Compound  Space group  Case  Functional  Remark  Result
orthorhombic ZnAlON  #26  -  r²SCANh  without LO-TO splitting  maximum zone-center phonon frequency (no LO-TO splitting) 786 cm^-1
monoclinic Cu2HgSiTe3Se(010)  #8  -  DFT-r2SCAN  -  surface energy σ 0.44 J/m^2
orthorhombic Cd4TeSe3  #25  -  r²SCAN+rVV10  -  enthalpy of formation -0.67 eV atom⁻¹
pyrochlore Lu2Ge2O7  Fd-3m  -  DFT-r2SCAN  -  κ_lat along the a axis at 300 K from the phonon Boltzmann equation in r2SCAN 4.42 W m⁻¹ K⁻¹; lattice thermal conductivity along the b axis at 300 K (BTE, r2SCAN) 4.42 W m⁻¹ K⁻¹; c-axis κ_lat at 300 K from first-principles Boltzmann transport (r²SCAN) 4.42 W m⁻¹ K⁻¹; thermal-conductivity-weighted median phonon mean free path at 300 K from r2SCAN BTE calculations 40.8 nm; isotopically pure average lattice thermal conductivity at 300 K (r2SCAN, BTE) 4.44 W m⁻¹ K⁻¹; Γ_4ph/Γ_total of heat-carrying phonons at 300 K (r2SCAN, BTE) 14.7 %
cubic MnPd12Bi3  #229  -  DFT-r2SCAN  -  G-modulus 46 GPa; Young's modulus (Y) 126 GPa
Y3AsSe2  Immm  -  DFT-r2SCAN  -  volume per atom 24.2 Å3/atom
cubic TiV2O4(311)  #227  -  r²SCAN+U  may be polar  surface energy σ 1.61 J/m^2
orthorhombic Sc3Se2S  #71  -  r²SCAN, from the optical spectrum  -  conduction-electron plasma energy 4.53 eV
ScPtSi2  Pnma  -  DFT-r2SCAN  -  total magnetic moment per atom 0.00 μB per atom
cubic RbAlO2 (rubidium aluminate)  #227  -  an optimally tuned hybrid (PBE-based, with a spin-orbit correction)  -  theoretical smallest vertical gap minus fundamental gap at the optimally tuned hybrid level 0.00 eV
Sr2CaSi2N2  P21/m  -  DFT-r2SCAN  -  r2SCAN product λ⟨ω²⟩ of EPC constant and mean square phonon frequency 275 meV²; ω_log (r2SCAN) 25.1 meV
rhombohedral Sr3LaNb3O12  #146  -  DD-r²SCANH with spin-orbit coupling  -  Eg^dir − Eg (DD-r2SCANH) 0.15 eV
orthorhombic Sc6Ni2Si  #71  -  r²SCAN, from the optical spectrum  -  conduction-electron plasma energy 1.50 eV
rhombohedral Li3TbTe3  #148  -  DFT-HSE06  4f levels left out  theoretical bandgap 2.51 eV
orthorhombic HgZn2SeS2  #36  temperature: 300  Boltzmann equation in PET-MAD, on a structure that the potential relaxed and DFT didn't  -  off-diagonal share of the lattice thermal conductivity at 300 K in an MLIP-based BTE calculation 6.76 %; 4-phonon scattering normalised by total scattering for heat-transporting modes at 300 K (phonon Boltzmann equation, MLFF) 19.1 %; Λ at κ_cum/κL = 0.5 (MLP-based phonon BTE, 300 K) 18.9 nm; lattice thermal conductivity κa at 300 K (Boltzmann transport, ML potential) 1.01 W m⁻¹ K⁻¹; bb component of the lattice thermal conductivity tensor at 300 K (BTE with MLIP force constants) 1.76 W m⁻¹ K⁻¹; κL,c(300 K) from MLIP + phonon BTE 1.83 W m⁻¹ K⁻¹
A15 Zr3Au  Pm-3n  -  r²SCAN+rVV10  -  G-modulus 58 GPa; Young's modulus (Y) 151 GPa
tetragonal AgGa3As2Se2  #115  -  DFT-r2SCAN  -  bulk modulus K 64 GPa
monoclinic Cs2Hf2O5  #12  -  r²SCAN0  -  enthalpy of formation -3.04 eV atom⁻¹
NiTi2O5  Cmcm  -  Meep, on r²SCAN with the gap of HSE06  -  image contrast of the mask's dense lines 99.7 %; mask's best-focus shift between two pitches 15.2 nm
triclinic CuFe2V3O12  #2  -  r²SCAN+U  -  volume per atom 13.0 Å3/atom
Rb2CuTaTe4  Fddd  -  r²SCAN+rVV10  -  r2SCAN Boltzmann-transport lattice thermal conductivity κl along the best-conducting direction at 300 K 0.71 W m⁻¹ K⁻¹
orthorhombic MgAl2GeN4  #31  temperature: 300  DFT-r2SCAN  -  c-axis κ_lat at 300 K from first-principles Boltzmann transport (r²SCAN) 91.12 W m⁻¹ K⁻¹
monoclinic disilver carbonate  -  -  Boltzmann equation in r²SCAN+rVV10  relaxed again to an a axis 10% shorter than its try's  mode-averaged phonon linewidth normalized by frequency at 300 K with the r2SCAN meta-GGA 9.1 %
hexagonal Sc2SnP(21-30)  #194  -  DFT-r2SCAN  -  work function Φ 3.39 eV